La4AsN3 (space group Pm-3m, no. 221)
functional: GGA-PBE
remark: doubtful
polycrystalline shear modulus in the Voigt-Reuss-Hill approximation: 57.12 GPa
Hill-averaged Young's modulus: 142.5 GPa
Poisson's ratio (Hill): 0.247
longitudinal wave speed cL in a polycrystal: 5.154 km s⁻¹
polycrystalline transverse sound velocity: 2.986 km s⁻¹
Debye temperature derived from elastic moduli: 353.2 K

Ba2RuTaO6 (space group Fm-3m, no. 225), point defect Ge_Ta, site fraction 1/4
functional: revTPSS
near-Fermi-level density of states (DOS, window half-width ≈ 0.4 eV): 0.316 states/eV per atom
spin polarization near the Fermi level: -69.08 %
net spin magnetic moment per cell: 5.053 μ_B
largest on-site spin moment: 0.926 μ_B

Y2O2Se (11-20) surface (space group P-3m1, no. 164), film 7.7 angstroms in thickness
functional: LDA
theoretical lowest direct bandgap: 2.022 eV

HfZrSi2O8 (space group I-4m2, no. 119)
functional: GGA-PBEsol
lattice constant a: 6.608 Å
c lattice constant: 5.986 Å
density: 5.767 g/cm³
mean nearest-neighbor separation: 1.720 Å
mean separation ⟨d⟩ between silicon and its 4 closest neighbors: 1.640 Å

Ga2AlBN2P2 (space group Pm, no. 6)
functional: r²SCAN
direction-averaged hole mass mh (harmonic mean): 0.334 m_e
polycrystalline shear modulus in the Voigt-Reuss-Hill approximation: 90.06 GPa
Hill-averaged Young's modulus: 222.8 GPa
ΔH_mix relative to GaAlNP (Pmn21) and GaBNP (Pmn21): 67.34 meV/atom
Poisson's ratio (Hill): 0.237
empirical-model Hv: 13.60 GPa

GeSnO4 (space group P21/c)
functional: r²SCAN
E_f: -1.81 eV/atom

spinel ZnGa2O4 (space group Fd-3m)
functional: revPBE
theoretical energy gap: 2.78 eV

Pb2GeSi9C12 (space group P3m1, no. 156)
functional: PET-MAD-S 1.6 (machine-learned potential)
polycrystalline shear modulus in the Voigt-Reuss-Hill approximation: 145.9 GPa
Hill-averaged Young's modulus: 350.5 GPa
maximum zone-centre phonon frequency ω_max of the modelled cell: 831.7 1/cm
ΔH_mix relative to PbSi3C4 (P-43m) and GeSi3C4 (P-43m): 3.974 meV/atom
Poisson's ratio (Hill): 0.201
longitudinal wave speed cL in a polycrystal: 8.619 km s⁻¹

VSSe (space group P3m1, no. 156), free-standing 2D crystal, layer count 2
functional: GGA-PBEsol
near-Fermi-level density of states (DOS, window half-width ≈ 0.2 eV): 0.812 states/eV per atom

HfGeSi4N8 (space group Pm, no. 6)
functional: GFN1-xTB (tight binding)
maximum zone-centre phonon frequency ω_max of the modelled cell: 988.7 1/cm

Pb, (0001)-oriented film, ca. 15 Å thick
functional: PW91
work function φ: 3.85 eV

TlBiS2 (space group R-3m, no. 166), point defect S_Bi (q = 0), simulation box of 28 atoms
functional: GGA-PBE
average outward displacement of the defect's nearest neighbors: -0.141 Å
greatest distance moved by any host atom: 0.484 Å

ZrN, (10-10)-oriented film, roughly 8 Å in thickness, outermost Zr sites occupied by V
functional: r²SCAN
near-Fermi-level density of states (DOS, window half-width ≈ 0.2 eV): 0.318 states/eV per atom
spin polarization near the Fermi level: 18.93 %
largest on-site spin moment: 1.785 μ_B

NbWS2Se2 (space group P3m1), Mo substituting for W, 1 in 4
functional: rev-vdW-DF2
near-Fermi-level density of states (DOS, window half-width ≈ 0.4 eV): 0.388 states/eV per atom

Zr2CSn MAX phase, point defect Va_Sn (q = 0), simulation box of 32 atoms
functional: r²SCAN
average outward displacement of the defect's nearest neighbors: -0.009 Å
greatest distance moved by any host atom: 0.061 Å

Al2CTe (11-20) surface (space group R3m, no. 160), film 5.4 angstroms in thickness
functional: GGA-PBEsol
remark: doubtful: the gap is so narrow that the bands may be crossed or inverted
theoretical energy gap: 0.13 eV

Y2Al3InN6 (space group C2/m)
functional: PET-OMat-S (machine-learned potential)
bulk modulus B: 184 GPa

Sn3H, free-standing 2D crystal, Cl substituted for the outermost H atoms
functional: HSE06+D3(BJ)
work function φ: 6.41 eV

K2NiAs2 (space group Cmcm, no. 63)
functional: GGA-PBE
remark: doubtful: it includes the strain energy of another functional's geometry
E_f: -0.41 eV/atom

HfTiC (11-20) surface (space group R3m, no. 160), film 7.9 angstroms in thickness
functional: GGA-PBEsol
mean nearest-neighbor separation: 2.097 Å
separation of the film's two opposite outermost atomic planes: 6.371 Å
min. internuclear distance: 2.005 Å

WPdSi (space group Pnma, no. 62)
functional: GGA-PBE
near-Fermi-level density of states (DOS, window half-width ≈ 0.4 eV): 0.522 states/eV per atom

Fe4Co (100) surface (space group C2/m, no. 12), film 17.1 angstroms in thickness
functional: GGA-PBEsol
remark: doubtful
near-Fermi-level density of states (DOS, window half-width ≈ 0.2 eV): 0.748 states/eV per atom

Ga4AsSb3 (space group P3m1, no. 156), point defect As_Sb (q = 0) (site 1 of 3), 32-site supercell, all Δμ = 0 relative to the elemental phases
functional: PET-OMat-S (machine-learned potential)
E_f: -0.29 eV

MnNiSeTe (space group P3m1, no. 156)
functional: GGA-PBE
remark: doubtful
lattice constant a: 3.895 Å
c lattice constant: 5.737 Å

Sn3Si2Ge5 (space group R3m)
functional: PET-MAD-S 1.6 (machine-learned potential)
polycrystalline shear modulus in the Voigt-Reuss-Hill approximation: 31.04 GPa
Hill-averaged Young's modulus: 78.76 GPa
elastic stiffness constant C11: 102.1 GPa
elastic stiffness constant C12: 37.56 GPa
elastic stiffness constant C13: 29.98 GPa
elastic stiffness constant C33: 111.8 GPa

WMoSi4 (010) surface (space group P2_1/m, no. 11), film 6.8 angstroms in thickness
functional: r²SCAN
work function φ: 4.25 eV

ReGe2 (100) surface (space group C2/m, no. 12), film 16.0 angstroms in thickness
functional: SevenNet-0 (machine-learned potential)
surface energy γ: 1.19 J m⁻²

InGaS2 (space group R3m)
functional: PBE+D3(BJ)
bulk modulus B: 31 GPa

sinoite (Si2N2O), (010) slab, film 5.5 angstroms in thickness
functional: GGA-PBEsol
surface energy γ: 2.17 J m⁻²

Janus PtSSe, point defect Cl_S, site fraction 1/9
functional: PBE+D3(BJ)
lattice constant a: 3.679 Å
c lattice constant: 4.797 Å
mean dopant–neighbour distance over the 3 closest atoms: 2.587 Å
ΔV/V (per-atom volumes): 1.833 %

In2SeS (space group C2/m, no. 12), free-standing 2D crystal, layer count 2
functional: PBE0@PBE
theoretical energy gap: 3.01 eV

MgAl2 (space group P-3m1, no. 164)
functional: GGA-PBEsol
lattice constant a: 2.976 Å
c lattice constant: 14.21 Å
density: 2.384 g/cm³
mean nearest-neighbor separation: 2.860 Å
min. internuclear distance: 2.786 Å